* (001)-oriented polar orthorhombic HfO2 (space group Pca2_1) between short-circuited titanium-terminated TiN(111) electrodes, 8 cation planes thick, rock-salt TiN strained to fit the film, abrupt single-domain model, polarization counted from cubic fluorite, with 1 O removed for each outermost cation at its top interface, at the bottom electrode: spin-polarized r2SCAN+rVV10 on geometries relaxed without spin (remark: the same calculation in r2SCAN+rVV10 missed its lab check; electrons in the film probably pin an interface's barrier; includes any change in the interface's bonding) n-type SBH difference between polarization states (away from minus toward the electrode) -0.32 eV
* shorted MIM capacitor with a wurtzite Al0.67Sc0.33N(0001) dielectric and Nb(111) electrodes, film thickness: 8 cation planes, alloy order: zigzag minority-cation chains, electrodes: bcc Nb strained to the film, interfaces: abrupt, single domain: PBEsol with a finer k-mesh on r2SCAN+rVV10 geometries (remark: the same calculation in r2SCAN+rVV10 missed its lab check; the electrode is strained by up to 5.3%; includes any change in the interface's bonding) n-type SBH difference between polarization states (away from minus toward the electrode) 0.21 eV
* zero-bias (short-circuit) wurtzite GaN(0001) capacitor with two RuO2-terminated SrRuO3(001) contacts, single domain, 8 cation planes thick, cubic perovskite SrRuO3 strained to the film's lattice: PBEsol on r2SCAN+rVV10 geometries (remark: the same calculation in r2SCAN+rVV10 missed its lab check; an electrode reconstructed; an interface reacted; a band edge may be pinned at the Fermi level; includes any change in the interface's bonding) n-type SBH difference between polarization states (away from minus toward the electrode) 1.09 eV
* zero-bias junction of w-Zn0.67Mg0.33O(0001) with Al-terminated CoAl(001) on both sides, 8 cation monolayers, ordered supercell with zigzag chains of the less abundant cation, CsCl-type CoAl strained to match the film in-plane, single-domain: r2SCAN+rVV10 (remark: this method missed its lab check; an interface reacted; sensitive to the k-mesh; carriers spilled into the film in r2SCAN+rVV10, so barriers and fields reflect a pinned band edge, not the interface; includes any change in the interface's bonding) n-type SBH difference between polarization states (away from minus toward the electrode) 0.17 eV, effective screening length λ_eff 0.009 Å
* (001)-oriented polar orthorhombic Hf0.5Zr0.5O2 (space group Pca2_1) between short-circuited titanium-terminated TiN(111) electrodes, 8 cation planes thick, ordered alloy, rock-salt TiN strained to fit the film, abrupt single-domain model, polarization counted from cubic fluorite, with Sc in place of all the outermost cations and 1/2 O removed for each outermost cation at its top interface, at the top electrode: spin-polarized r2SCAN+rVV10 on geometries relaxed without spin (remark: the same calculation in r2SCAN+rVV10 missed its lab check; electrons in the film probably pin an interface's barrier; includes any change in the interface's bonding) n-type SBH difference between polarization states (away from minus toward the electrode) 1.57 eV
* (001)-oriented polar orthorhombic Hf0.5Zr0.5O2 (space group Pca2_1) between short-circuited nitrogen-terminated VN(111) electrodes, 8 cation monolayers, chemically ordered, rocksalt VN epitaxially strained to the ferroelectric, atomically sharp interfaces, monodomain, P referenced to the Fm-3m fluorite phase: PBEsol with a finer k-mesh on r2SCAN+rVV10 geometries (remark: the same calculation in r2SCAN+rVV10 missed its lab check; an electrode reconstructed; sensitive to spin; includes any change in the interface's bonding) n-type SBH difference between polarization states (away from minus toward the electrode) -1.42 eV
* MFM capacitor of tetragonal (P4mm) PbZr0.5Ti0.5O3 (001) with its Ni-terminated NiAl(001) top and bottom electrodes shorted, 16 cation planes thick, ending in (Zr,Ti)O2 below and PbO above, ordered alloy, CsCl-type NiAl strained to fit the film, abrupt single-domain model, at the top electrode: LDA on r2SCAN+rVV10 geometries (remark: the same calculation in r2SCAN+rVV10 missed its lab check; carriers spilled into the film in r2SCAN+rVV10, so barriers and fields reflect a pinned band edge, not the interface; includes any change in the interface's bonding) n-type SBH difference between polarization states (away from minus toward the electrode) 0.88 eV
* shorted MIM capacitor with a wurtzite Al0.67Sc0.33N(0001) dielectric and Pt(111) electrodes, 8 cation planes thick, ordered alloy with zigzag chains of the rarer cation, fcc Pt strained to fit the film, abrupt single-domain model, with Sc in place of all the outermost cations at its top interface, at the top electrode: RPBE on r2SCAN+rVV10 geometries (remark: the same calculation in r2SCAN+rVV10 missed its lab check; includes any change in the interface's bonding) n-type SBH difference between polarization states (away from minus toward the electrode) -0.71 eV
* a shorted capacitor of polar (Pca21) HfO2 (001) between CoAl(110) electrodes, 8 cation planes thick, CsCl-type CoAl strained to fit the film, abrupt single-domain model, polarization counted from cubic fluorite: r2SCAN+rVV10 (remark: this method missed its lab check; the electrode is strained by up to 7.3%; includes any change in the interface's bonding) n-type SBH difference between polarization states (away from minus toward the electrode) -1.28 eV, effective screening length λ_eff -0.083 Å
* zero-bias junction of w-Al0.67Sc0.33N(0001) with Ti-terminated TiN(111) on both sides, 8 cation planes thick, ordered alloy with zigzag chains of the rarer cation, rock-salt TiN strained to fit the film, abrupt single-domain model, with Ru in place of the metal of the electrode's first plane at its top interface, at the top electrode: LDA on r2SCAN+rVV10 geometries (remark: the same calculation in r2SCAN+rVV10 missed its lab check; the electrode is strained by up to 5.6%; an electrode reconstructed; includes any change in the interface's bonding) n-type SBH difference between polarization states (away from minus toward the electrode) -0.06 eV
* short-circuited MoN(0001)/ZnO(0001)/MoN(0001) capacitor with a wurtzite film and Mo-terminated electrodes, 8 cation planes thick, NiAs-type MoN strained to fit the film, single domain: PBEsol with a finer k-mesh on r2SCAN+rVV10 geometries (remark: the same calculation in r2SCAN+rVV10 missed its lab check; an interface reacted; a band edge is near the Fermi level in r2SCAN+rVV10, so carriers may spill into the film; includes any change in the interface's bonding) n-type SBH difference between polarization states (away from minus toward the electrode) 0.28 eV
* short-circuited MoN(0001)/Zn0.67Mg0.33O(0001)/MoN(0001) capacitor with a wurtzite film and Mo-terminated electrodes, 8 cation monolayers, ordered supercell with zigzag chains of the less abundant cation, NiAs-type MoN strained to match the film in-plane, single-domain: r2SCAN+rVV10 (remark: this method missed its lab check; an interface reacted; carriers spilled into the film in r2SCAN+rVV10, so barriers and fields reflect a pinned band edge, not the interface; includes any change in the interface's bonding) n-type SBH difference between polarization states (away from minus toward the electrode) 0.39 eV, effective screening length λ_eff 0.021 Å